monoclinic C4H9NO4Se [Pc, monoclinic], at p = 1.5 GPa; B3PW91; calculated band gap 5.45 eV
cubic perovskite BaTiO3; M08-SO; calculated band gap 6.33 eV; vs experiment: band gap 3.41 eV (thermal gap from high-temperature equilibrium conductivity (above 600 C), conductivity minimum vs PO2)
Lu5TiZn6 [Immm], on the lattice of Y5TiZn6; HSE06; calculated band gap 0.00 eV
monoclinic Pd2PtCd2Se8 [C2/m, monoclinic]; rSCAN; calculated band gap 0.00 eV
AlMn [P4/mmm], +1.2% biaxial strain in the (001) plane; r²SCAN (remark: not the ground state); calculated band gap 0.00 eV
NaClF6 [R-3m]; DD-RSH-CAM; calculated band gap 7.10 eV
orthorhombic AgLiIn2Te4 [Fmm2, orthorhombic]; AM05; calculated band gap 0.51 eV
trigonal Ba2PbS3 [P-3m1, trigonal]; LDA; calculated band gap 1.83 eV
rock-salt CrC; WC; calculated band gap 0.00 eV
monoclinic Fe4Si3Ge5 [C2, monoclinic]; HISS; calculated band gap 0.92 eV
V3Co4Ge4 [Immm]; PBEsol; calculated band gap 0.00 eV
rhombohedral Mg3Sn2S2Te3 [R3m, rhombohedral]; LDA; calculated band gap 0.00 eV
triclinic SrPS4 [P-1, triclinic]; TASK; calculated band gap 2.65 eV
tetragonal BaSrAu2S2H2 [P4mm, tetragonal]; TM; calculated band gap 0.64 eV
PtRhNiAl3 [P4mm], +2.4% uniaxial strain along [110], other dimensions held; HISS+SOC; calculated band gap 0.00 eV
Ti2PtSiGe [Pmc21]; HSE06; calculated band gap 0.00 eV
Cs2AgSbCl6 double perovskite [Fm-3m, cubic]; HSE06; calculated band gap 2.11 eV
SiO2 [Ama2], at 4 GPa; mBJ; calculated band gap 9.21 eV; vs experiment: SiO2 (amorphous, fused silica) at ambient pressure: band gap 9.0 eV (298 K)
monoclinic HfTiS3Se [Cm, monoclinic], sheared by +3.6% between the [001] and [010] axes; HSE06+D3; calculated band gap 0.81 eV
trigonal ZrNb2ReS8 [P3m1, trigonal], sheared by +4.5% between the [1-100] and [11-20] axes; v2-sregTM; calculated band gap 0.00 eV
hexagonal Sn3Se2Te4 [P-6m2, hexagonal], keeping the Mo3Se2Te4 lattice; r2SCAN+rVV10; calculated band gap 0.00 eV
Cs4CuHgAs2 [C2/m]; PBEsol; calculated band gap 0.00 eV
L12 TiRh3; HSE06; calculated band gap 0.00 eV; vs experiment: band gap 0 eV (a metal, no gap)
monoclinic Co4PdPt [Cm, monoclinic], spin-unpolarized; r²SCAN; calculated band gap 0.00 eV